Simulation summary

TiNbGe (P-62m, no. 189), Vac<sub>Ge</sub><sup>0</sup> (9-fold site), 27-atom cell, from the pure elements / DFT (PBEsol) / formation energy 3.26 eV